{"formula": "CaZnO2", "sg": "I41/amd", "xc": "r²SCAN", "effective mass of electrons [m_e]": 0.35}
{"formula": "La2NiZn", "sg": "#160", "xc": "DFT-LDA", "volume [Å^3/atom]": 24}
{"formula": "1T-vanadium diselenide", "case": "(0001) in-plane biaxial strain of -1.6%", "xc": "rVV10", "lowest Γ-point phonon frequency excluding acoustic modes (imaginary reported as negative) [cm^-1]": 137.3}
{"formula": "ScGaAl2N4", "sg": "Cmmm", "case": "+2% biaxial strain in the (100) plane, other dimensions held", "xc": "HSE", "computed lowest direct bandgap [eV]": 3.580}
{"formula": "ordered Zn1.5Cd0.5GaPN4", "sg": "#1", "xc": "HSE", "formation energy per atom [eV per atom]": -0.4}
{"formula": "MgFe2SiP", "sg": "I4mm", "case": "on the lattice of CdFe2SiP", "xc": "PBEsol+DMFT", "largest persistent d-electron local moment in the paramagnet [μ_B]": 0.266, "largest instantaneous d-shell moment m_inst [μ_B]": 1.663, "mass enhancement m*/m": 1.373}
{"formula": "RbCl2", "sg": "#139", "case": "in the unit cell of CsCl2", "xc": "r²SCAN", "remark": "without LO-TO splitting", "top zone-centre optical mode [cm^-1]": 368}
{"formula": "ZrAuAg2", "sg": "I-4m2", "xc": "GGA-PBEsol", "electronic density of states near the Fermi level (within about 0.2 eV) [states/eV per atom]": 0.644, "mean Fermi speed [10⁵ m/s]": 4.255, "Voigt–Reuss–Hill shear modulus [GPa]": 30.96, "Hill Young's modulus EH [GPa]": 86.57, "C11 [GPa]": 186.1, "C12 [GPa]": 95.72}
{"formula": "In2GaN3", "sg": "#156", "xc": "PET-OMat-S (machine-learned potential)", "formation energy per atom [eV per atom]": -0.1}
{"formula": "ordered Cd0.5Hg0.25Zn0.25Se", "sg": "#156", "xc": "rMS-RPBEl", "computed Eg [eV]": 0.3}
{"formula": "InCuSb", "sg": "F-43m", "xc": "DFT-LDA", "remark": "doubtful", "electronic density of states near the Fermi level (within about 0.2 eV) [states/eV per atom]": 0.424, "mean Fermi speed [10⁵ m/s]": 9.961}
{"formula": "LaScGa4", "sg": "P6/mmm", "xc": "GGA-PBEsol", "c-axis resistivity–mean free path product [10⁻¹⁶ Ω m²]": 16.34}
{"formula": "ordered Mg0.2Cd0.8S0.4Se0.6", "sg": "#44", "case": "(001) in-plane biaxial strain of +3%", "xc": "HSE", "computed Eg [eV]": 1.9}
{"formula": "BaY3Pd", "sg": "#221", "xc": "DFT-LDA", "electronic density of states near the Fermi level (within about 0.2 eV) [states/eV per atom]": 1.498, "Voigt–Reuss–Hill shear modulus [GPa]": 20.65, "Hill Young's modulus EH [GPa]": 54.28, "C11 [GPa]": 86.10, "C12 [GPa]": 30.11, "C44 [GPa]": 16.81}
{"formula": "RuRh3", "sg": "P-6m2", "xc": "BEEF-vdW", "electronic density of states near the Fermi level (within about 0.2 eV) [states/eV per atom]": 1.515, "mean Fermi speed [10⁵ m/s]": 3.674}
{"formula": "Ni2Ga", "sg": "I4/mcm", "case": "at 8 GPa", "xc": "DFT-LDA", "electronic density of states near the Fermi level (within about 0.2 eV) [states/eV per atom]": 0.661}
{"formula": "cubic perovskite PbMoO3", "sg": "Pm-3m", "xc": "PET-OMat-S (machine-learned potential)", "volume [Å^3/atom]": 14}
{"formula": "Na2YBiO4", "sg": "#10", "xc": "HSE", "volume [Å^3/atom]": 14}
{"formula": "AgCuHgSiS4", "sg": "I-4", "xc": "HSE", "formation energy per atom [eV per atom]": -0.5}
{"formula": "CrCuTe4", "sg": "#10", "xc": "PBEsol+SOC", "electronic density of states near the Fermi level (within about 0.2 eV) [states/eV per atom]": 0.409, "maximum local spin moment [μ_B]": 2.842, "maximum magnitude of the site-projected orbital moment [μ_B]": 0.003}
{"formula": "Bi4TeSO12", "sg": "#21", "xc": "HSE", "computed Eg [eV]": 3.3}
{"formula": "InAl3P3N", "sg": "#156", "xc": "r²SCAN", "volume [Å^3/atom]": 19}
{"formula": "Sc6AlSn", "sg": "#123", "xc": "GGA-PBEsol", "volume [Å^3/atom]": 21}
{"formula": "tin dioxide", "sg": "#164", "xc": "TASK", "computed Eg [eV]": 3.7, "lab value": "SnO2 (phase not stated): band gap 3.6 eV (macroscopic bulk)"}
{"formula": "SnPb4SeTe4", "sg": "C2/m", "case": "-1% uniaxial strain along [001]", "xc": "SG4", "computed Eg [eV]": 0.2}
{"formula": "ordered K0.5Na0.5F", "sg": "#166", "xc": "HSE06+BSE", "binding energy E_bind of the lowest momentum-direct exciton [eV]": 2.262, "first bright exciton energy EX [eV]": 3.360, "589 nm refractive index with excitonic contributions included": 1.459}
{"formula": "Rh2SnPb3", "sg": "#224", "xc": "r²SCAN-L", "formation energy per atom [eV per atom]": -0.1}
{"formula": "magnesium orthogermanate", "sg": "#227", "case": "(001) in-plane biaxial strain of -2%", "xc": "DFT-LDA", "strain energy per atom [meV per atom]": 8.246, "mean in-plane stress σ∥ (positive = tensile) [GPa]": -6.870}
{"formula": "LaCoH6", "sg": "#166", "xc": "GGA-PBEsol", "incompressibility [GPa]": 77}
{"formula": "LaIr5Al2", "sg": "I4/mmm", "case": "on the lattice of LaPt5Al2", "xc": "DFT-LDA", "electronic density of states near the Fermi level (within about 0.2 eV) [states/eV per atom]": 0.757}
{"formula": "Pt4Pd6LiAu", "sg": "#139", "xc": "GGA-PBEsol", "volume [Å^3/atom]": 15}
{"formula": "ZrRh2Cu", "sg": "P4/mmm", "xc": "GGA-PBEsol", "θD^el [K]": 405.9}